First-principles data

formula; space group; system; theory; density of states within about 0.4 eV of the Fermi level [states/eV per atom]
S₆Se₄Sn₄Ta; No. 156; indium dopant on a tin site (site 2 of 4), 1 in every 12 substituted; r2SCAN; 0.394
CHf₂Sb; No. 166; -; BEEF-vdW; 0.548
Cu2GeTe3; Imm2; Cd substituting for Cu, 10% Cd; PBEsol; 0.237
intermetallic SrMg₂Pt; No. 160; indium dopant on a magnesium site (site 2 of 2), 25% In doping; MS-B86bl; 0.530
La8GeSe4S3; R-3m; Br substituting for Se (site 2 of 2), 25% Br; r2SCAN+SOC; 0.466
TiRh3; Pm-3m; Lu substituting for Ti, 12.5% Lu; vdW-DF-cx; 0.926
intermetallic MgCu₅Ga₂; No. 123; neutral copper on the gallium site (8-fold site), periodic cell with 32 atoms; r2SCAN+D3(BJ); 0.265
Hf3PTe3; P21/m; I substituting for Te (4-fold site), 1 in 12; HSE12s; 0.297
ScNi4As2; P42/mnm; Zr substituting for Sc, 1 in 4; LDA; 0.732
C₃SiTi₈; No. 166; hafnium dopant on a titanium site (3-fold site), 1 in every 16 substituted; r2SCAN; 0.638
intermetallic Zr₅AgSn₃; No. 193; -; OFR2; 0.739
six-layer hexagonal BaO₃Ru; -; -; r2SCAN+D3(BJ)-ATM; 0.637